Ti2Nb3N5 (C2/m), (001) surface, 9.7 Å film / CHGNet 0.3.0 (machine-learned potential) / surface energy: 0.77 J/m2
Sn5As4P (I4/mmm), (100) surface, 8.0 Å film / PET-MAD-S 1.6 (machine-learned potential) / surface energy: 0.46 J/m2
Ca2Ni3O8 (C2/m), (110) surface, 5.0 Å film / DFT-LDA (remark: doubtful: it includes the strain energy of another functional's geometry) / surface energy: 1.34 J/m2
LaAu2ZnGa (I-4m2, tetragonal), (100)-oriented surface, 6.5 Å film / DFT (PBEsol) / surface energy: 1.16 J/m2
VRh2 (Pnma), (010) surface, 8.1 Å film / DFT (PBEsol) / surface energy: 2.56 J/m2
Ra2AuO3 (Immm), (001) surface, 6.7 Å film / HSE06 hybrid DFT (remark: doubtful: it includes the strain energy of another functional's geometry) / surface energy: 0.47 J/m2
BaScSn (P4/nmm, tetragonal), (100)-oriented surface, 9.9 Å film / MACE-MPA-0 (machine-learned potential) / surface energy: 0.62 J/m2
SrCa3Zn (Cm), (010) surface, 6.2 Å film / r2SCAN meta-GGA / surface energy: 0.55 J/m2